Relaxed structures from a DFT study of CH4 adsorbed on Al/Ru-terminated RuAl(110)

They can include metastable forms and reference structures, such as a clean host or a free molecule. Learned potentials proposed many of the starting structures, and made any amorphous part.

A slab (Al32CH4Ru32), relaxed in rev-vdW-DF2 with the first 32 atoms held:
69
Lattice="10.3674 0 0 -3.4558 9.7744 0 0 0 22.5" pbc="T T F"
Ru 0.864 1.222 6
Al 3.456 1.222 6
Ru 6.048 1.222 6
Al 8.639 1.222 6
Al 0 3.665 6
Ru 2.592 3.665 6
Al 5.184 3.665 6
Ru 7.776 3.665 6
Ru -0.864 6.109 6
Al 1.728 6.109 6
Ru 4.32 6.109 6
Al 6.912 6.109 6
Al -1.728 8.553 6
Ru 0.864 8.553 6
Al 3.456 8.553 6
Ru 6.048 8.553 6
Al 0 0 8.116
Ru 2.592 0 8.116
Al 5.184 0 8.116
Ru 7.776 0 8.116
Ru -0.864 2.444 8.116
Al 1.728 2.444 8.116
Ru 4.32 2.444 8.116
Al 6.912 2.444 8.116
Al -1.728 4.887 8.116
Ru 0.864 4.887 8.116
Al 3.456 4.887 8.116
Ru 6.048 4.887 8.116
Ru -2.592 7.331 8.116
Al 0 7.331 8.116
Ru 2.592 7.331 8.116
Al 5.184 7.331 8.116
Ru 0.857 1.229 10.208
Al 3.451 1.213 10.213
Ru 6.043 1.225 10.21
Al 8.629 1.207 10.227
Al 0.006 3.675 10.211
Ru 2.598 3.661 10.21
Al 5.19 3.673 10.213
Ru 7.785 3.661 10.208
Ru -0.87 6.113 10.21
Al 1.721 6.099 10.21
Ru 4.311 6.114 10.208
Al 6.905 6.102 10.213
Ru 0.871 8.546 10.208
Ru 6.053 8.549 10.21
Al -1.723 8.561 10.213
Al 3.466 8.567 10.226
Al 0.002 0.002 12.326
Ru 2.592 0 12.313
Al 1.732 2.442 12.336
Ru 4.319 2.444 12.295
Al 6.913 2.445 12.326
Ru -0.854 2.458 12.292
Ru 0.864 4.887 12.313
Al 3.458 4.883 12.336
Ru 6.048 4.887 12.313
Al 8.637 4.891 12.336
Ru -2.591 7.33 12.295
Al -0.004 7.332 12.336
Ru 2.582 7.317 12.289
Al 5.183 7.329 12.326
Al 1.727 9.773 12.326
Ru 7.777 0.001 12.361
H 7.998 0.307 14.485
H 3.588 8.752 15.296
C 4.228 9.624 15.459
H 7.14 0.623 16.015
H 5.143 9.331 15.988

A slab (Al32CH4Ru32), relaxed in rev-vdW-DF2 with the first 32 atoms held:
69
Lattice="10.3674 0 0 -3.4558 9.7744 0 0 0 22.5" pbc="T T F"
Ru 0.864 1.222 6
Al 3.456 1.222 6
Ru 6.048 1.222 6
Al 8.639 1.222 6
Al 0 3.665 6
Ru 2.592 3.665 6
Al 5.184 3.665 6
Ru 7.776 3.665 6
Ru -0.864 6.109 6
Al 1.728 6.109 6
Ru 4.32 6.109 6
Al 6.912 6.109 6
Al -1.728 8.553 6
Ru 0.864 8.553 6
Al 3.456 8.553 6
Ru 6.048 8.553 6
Al 0 0 8.116
Ru 2.592 0 8.116
Al 5.184 0 8.116
Ru 7.776 0 8.116
Ru -0.864 2.444 8.116
Al 1.728 2.444 8.116
Ru 4.32 2.444 8.116
Al 6.912 2.444 8.116
Al -1.728 4.887 8.116
Ru 0.864 4.887 8.116
Al 3.456 4.887 8.116
Ru 6.048 4.887 8.116
Ru -2.592 7.331 8.116
Al 0 7.331 8.116
Ru 2.592 7.331 8.116
Al 5.184 7.331 8.116
Ru 0.871 1.215 10.208
Al 3.466 1.236 10.226
Ru 6.053 1.218 10.21
Al 8.644 1.23 10.213
Al -0.005 3.657 10.213
Ru 2.587 3.669 10.21
Al 5.173 3.651 10.227
Ru 7.768 3.673 10.208
Ru -0.858 6.104 10.21
Al 1.734 6.117 10.213
Ru 4.329 6.105 10.208
Al 6.918 6.118 10.211
Al -1.735 8.543 10.21
Al 3.449 8.545 10.213
Ru 0.855 8.557 10.208
Ru 6.041 8.557 10.21
Ru 7.776 0 12.295
Al 10.363 0.001 12.336
Ru -0.864 2.443 12.313
Al 1.726 2.442 12.326
Al 6.912 2.445 12.326
Al -1.724 4.886 12.336
Ru 0.863 4.887 12.295
Al 3.457 4.889 12.326
Ru 6.058 4.902 12.292
Ru -2.592 7.33 12.313
Al 0.003 7.327 12.336
Ru 2.591 7.331 12.313
Al 5.181 7.335 12.336
Ru -0.874 9.761 12.289
Al 1.727 9.773 12.326
Ru 4.32 2.445 12.361
H 4.542 2.745 14.486
H 3.591 1.408 15.289
C 4.219 2.289 15.458
H 5.13 2.009 15.999
H 3.659 3.057 16.003

A slab (Al32CH4Ru32), relaxed in rev-vdW-DF2 with the first 32 atoms held:
69
Lattice="10.3674 0 0 -3.4558 9.7744 0 0 0 22.5" pbc="T T F"
Ru 0.864 1.222 6
Al 3.456 1.222 6
Ru 6.048 1.222 6
Al 8.639 1.222 6
Al 0 3.665 6
Ru 2.592 3.665 6
Al 5.184 3.665 6
Ru 7.776 3.665 6
Ru -0.864 6.109 6
Al 1.728 6.109 6
Ru 4.32 6.109 6
Al 6.912 6.109 6
Al -1.728 8.553 6
Ru 0.864 8.553 6
Al 3.456 8.553 6
Ru 6.048 8.553 6
Al 0 0 8.116
Ru 2.592 0 8.116
Al 5.184 0 8.116
Ru 7.776 0 8.116
Ru -0.864 2.444 8.116
Al 1.728 2.444 8.116
Ru 4.32 2.444 8.116
Al 6.912 2.444 8.116
Al -1.728 4.887 8.116
Ru 0.864 4.887 8.116
Al 3.456 4.887 8.116
Ru 6.048 4.887 8.116
Ru -2.592 7.331 8.116
Al 0 7.331 8.116
Ru 2.592 7.331 8.116
Al 5.184 7.331 8.116
Ru 0.857 1.229 10.208
Al 3.451 1.213 10.213
Ru 6.043 1.225 10.21
Al 8.629 1.207 10.226
Al 0.007 3.675 10.21
Ru 2.598 3.661 10.21
Al 5.19 3.673 10.213
Ru 7.785 3.661 10.208
Ru -0.87 6.114 10.21
Al 1.721 6.1 10.21
Ru 4.311 6.113 10.208
Al 6.905 6.101 10.213
Ru 0.871 8.546 10.208
Ru 6.053 8.549 10.21
Al -1.723 8.561 10.213
Al 3.466 8.567 10.227
Al 0.001 0.002 12.326
Ru 2.592 0 12.313
Al 1.732 2.442 12.336
Ru 4.319 2.444 12.295
Al 6.913 2.445 12.326
Ru -0.854 2.457 12.289
Ru 0.864 4.888 12.313
Al 3.459 4.883 12.336
Ru 6.048 4.887 12.313
Al 8.637 4.891 12.336
Ru -2.591 7.331 12.295
Al -0.005 7.332 12.336
Ru 2.582 7.316 12.291
Al 5.183 7.329 12.325
Al 1.727 9.773 12.326
Ru 4.319 9.773 12.361
H 4.1 9.461 14.484
H 8.491 1.031 15.293
C 7.898 0.126 15.457
H 6.996 0.362 16.034
H 5.043 9.137 15.964

A slab (Al32CH4Ru32), relaxed in rev-vdW-DF2 with the first 32 atoms held:
69
Lattice="10.3674 0 0 -3.4558 9.7744 0 0 0 22.5" pbc="T T F"
Ru 0.864 1.222 6
Al 3.456 1.222 6
Ru 6.048 1.222 6
Al 8.639 1.222 6
Al 0 3.665 6
Ru 2.592 3.665 6
Al 5.184 3.665 6
Ru 7.776 3.665 6
Ru -0.864 6.109 6
Al 1.728 6.109 6
Ru 4.32 6.109 6
Al 6.912 6.109 6
Al -1.728 8.553 6
Ru 0.864 8.553 6
Al 3.456 8.553 6
Ru 6.048 8.553 6
Al 0 0 8.116
Ru 2.592 0 8.116
Al 5.184 0 8.116
Ru 7.776 0 8.116
Ru -0.864 2.444 8.116
Al 1.728 2.444 8.116
Ru 4.32 2.444 8.116
Al 6.912 2.444 8.116
Al -1.728 4.887 8.116
Ru 0.864 4.887 8.116
Al 3.456 4.887 8.116
Ru 6.048 4.887 8.116
Ru -2.592 7.331 8.116
Al 0 7.331 8.116
Ru 2.592 7.331 8.116
Al 5.184 7.331 8.116
Ru 0.857 1.228 10.208
Al 3.451 1.213 10.213
Ru 6.043 1.225 10.21
Al 8.629 1.207 10.226
Al 0.007 3.675 10.21
Ru 2.598 3.661 10.21
Al 5.19 3.672 10.213
Ru 7.784 3.661 10.208
Ru -0.87 6.113 10.21
Al 1.722 6.1 10.21
Ru 4.311 6.113 10.208
Al 6.905 6.102 10.213
Ru 0.871 8.545 10.208
Ru 6.053 8.549 10.21
Al -1.723 8.561 10.213
Al 3.466 8.566 10.227
Al 0.001 0.001 12.326
Ru 2.592 0 12.313
Al 1.732 2.442 12.336
Ru 4.319 2.443 12.295
Al 6.913 2.445 12.326
Ru -0.854 2.457 12.29
Al -1.73 4.89 12.336
Ru 0.864 4.887 12.313
Al 3.459 4.883 12.336
Ru 6.048 4.887 12.313
Ru -2.591 7.33 12.295
Al -0.004 7.332 12.336
Ru 2.582 7.316 12.292
Al 5.183 7.328 12.325
Al 1.727 9.772 12.326
Ru 4.319 9.773 12.36
H 4.111 9.462 14.487
H 8.464 1.047 15.311
C 7.895 0.125 15.466
H 6.986 0.33 16.044
H 5.06 9.147 15.966

A slab (Al32CH4Ru32), relaxed in rev-vdW-DF2 with the first 32 atoms held:
69
Lattice="10.3674 0 0 -3.4558 9.7744 0 0 0 22.5" pbc="T T F"
Ru 0.864 1.222 6
Al 3.456 1.222 6
Ru 6.048 1.222 6
Al 8.639 1.222 6
Al 0 3.665 6
Ru 2.592 3.665 6
Al 5.184 3.665 6
Ru 7.776 3.665 6
Ru -0.864 6.109 6
Al 1.728 6.109 6
Ru 4.32 6.109 6
Al 6.912 6.109 6
Al -1.728 8.553 6
Ru 0.864 8.553 6
Al 3.456 8.553 6
Ru 6.048 8.553 6
Al 0 0 8.116
Ru 2.592 0 8.116
Al 5.184 0 8.116
Ru 7.776 0 8.116
Ru -0.864 2.444 8.116
Al 1.728 2.444 8.116
Ru 4.32 2.444 8.116
Al 6.912 2.444 8.116
Al -1.728 4.887 8.116
Ru 0.864 4.887 8.116
Al 3.456 4.887 8.116
Ru 6.048 4.887 8.116
Ru -2.592 7.331 8.116
Al 0 7.331 8.116
Ru 2.592 7.331 8.116
Al 5.184 7.331 8.116
Ru 0.859 1.225 10.21
Al 3.445 1.207 10.226
Ru 6.04 1.229 10.208
Al 8.634 1.213 10.213
Al 0.006 3.673 10.213
Ru 2.601 3.661 10.208
Al 5.19 3.675 10.21
Ru 7.782 3.661 10.21
Ru -0.873 6.113 10.208
Al 1.722 6.101 10.213
Ru 4.314 6.113 10.21
Al 6.905 6.1 10.21
Ru 0.869 8.549 10.21
Ru 6.055 8.546 10.209
Al -1.718 8.567 10.227
Al 3.461 8.561 10.213
Al 5.185 0.002 12.326
Ru 7.775 0 12.313
Ru -0.864 2.444 12.295
Al 1.729 2.445 12.326
Al 6.916 2.442 12.336
Ru 4.329 2.457 12.29
Al -1.725 4.883 12.336
Ru 0.864 4.887 12.313
Al 3.453 4.891 12.336
Ru 6.048 4.888 12.313
Al -0.001 7.329 12.325
Ru 2.592 7.331 12.295
Al 5.179 7.332 12.336
Ru 7.765 7.316 12.292
Al 6.91 9.773 12.327
Ru -0.865 9.773 12.36
H -1.07 9.453 14.485
H 3.252 1.063 15.301
C 2.719 0.121 15.46
H -0.079 9.162 15.943
H 1.816 0.29 16.057
